First-principles data

According to rev-vdW-DF2, the decomposition of adsorbed Al(CH<sub>3</sub>CH(CH<sub>2</sub>)CH<sub>3</sub>)2Br to adsorbed Al(CH<sub>3</sub>CH(CH<sub>2</sub>)CH<sub>3</sub>)2 and adsorbed Br on γ-TiAl(110) with Al termination has a stretched Al-Br bond length in the TS geometry (bond breaking) of 3.15 Å, a TS imaginary mode frequency with a frozen slab (absolute value) of 33 cm-1, a Bader charge on the adsorbate in the transition state (net) of -1.22 e and a zero-point energy contribution to the forward activation barrier of -0.01 eV.